Calculated properties

| formula | case | functional | remark | result |
|---|---|---|---|---|
| short-circuited metal-insulator-metal stack (metal: Al(111), insulator: wurtzite Al0.67Sc0.33N(0001)) | 8 cation planes thick, ordered alloy with zigzag chains of the rarer cation, fcc Al strained to fit the film, abrupt single-domain model, polarized from bottom to top, with one N vacancy in the outermost layer at the top interface, one per 55 Å², neutral cell | PBEsol with a finer k-mesh on r2SCAN+rVV10 geometries | not checked against measurements; an electrode reconstructed | VFE (uncorrected, relative to N2 at 0 K) 3.58 eV |
| a shorted capacitor of polar (Pca21) HfO2 (111) between Ru(0001) electrodes | 6 cation planes thick, hcp Ru strained to fit the film, abrupt single-domain model, polarization counted from cubic fluorite, polarized from bottom to top, with one O vacancy just under cation plane 6 from the bottom (by its place in the cubic fluorite), on a site that is fourfold in the bulk, one per 45 Å², neutral cell | PBEsol on r2SCAN+rVV10 geometries | not checked against measurements; the vacancy moved to another sort of site, and these values are for that one | VFE (uncorrected, relative to O2 at 0 K) 3.97 eV |